DFT results

Na7LiO4 (Imm2, no. 44) was studied in HSE06, where its computed VBM–CBM gap equals 2.53 eV.
Within SCAN+rVV10, SnGeSi4 (P3m1, no. 156) (uniaxial strain ε = +1.6% along [0001]) is found to have a computed VBM–CBM gap of 0.00 eV.
Within HSE12s, FeGa2S4 (P-42m) (remark: not the ground state) is found to have a computed VBM–CBM gap of 2.71 eV.
MgNiGa (I4mm) was studied in PBEsol+DMFT, where its computed VBM–CBM gap equals 0.00 eV.
BeCdSe2 (I-42d, no. 122) was studied in HSE06, where its computed VBM–CBM gap equals 2.80 eV.
Ag2ZnSnSTe3 (Cm, no. 8) was studied in HSE06, where its computed VBM–CBM gap equals 0.42 eV.
K4InI3Br2 (C2/m, no. 12) was studied in SCAN0, where its computed VBM–CBM gap equals 4.33 eV.
Within HSE06+D3(BJ), Zr4Te7Se (P3m1) is found to have a computed VBM–CBM gap of 0.00 eV.
Within LDA, Mg2SeTe (P3m1, no. 156) is found to have a computed VBM–CBM gap of 1.57 eV.
ZrHfPt (P4/nmm, no. 129) was studied in HSE06, where its computed VBM–CBM gap equals 0.00 eV.
Zr3Se3S2Te (P1) was studied in rev-vdW-DF2, where its computed VBM–CBM gap equals 0.29 eV.
Within optB88-vdW, Zn7STe6 (R-3m, no. 166) is found to have a computed VBM–CBM gap of 0.00 eV.
Ag2GaAl2 (P-3m1, no. 164) (fixed Pd2GaAl2 cell) was studied in r²SCAN+D3(BJ), where its computed VBM–CBM gap equals 0.00 eV.
La8AgAuAl2 (I4/mmm) (+4.5% shear strain between [100] and [001]) was studied in r²SCAN+SOC, where its computed VBM–CBM gap equals 0.00 eV.
RbAlSbH (R3m, no. 160) was studied in B1WC, where its computed VBM–CBM gap equals 2.63 eV.
Within HSE06, PdAuNiSn (P3m1, no. 156) is found to have a computed VBM–CBM gap of 0.00 eV.